Task: estimate the GGA-PBEsol result for Br₄Cl₂Rb₂Ti in I4/mmm.
Answer: ω_max(Γ) of the simulation cell 344.6 cm⁻¹ and excess enthalpy over a mechanical mixture of Fm-3m Rb₂TiBr₆ and Fm-3m Rb₂TiCl₆ 2.016 meV atom⁻¹

Q: What does r²SCAN give for NiPW in P-62m?
A: The D(E) averaged from about 0.4 eV below to about 0.4 eV above EF is 0.558 states/eV per atom.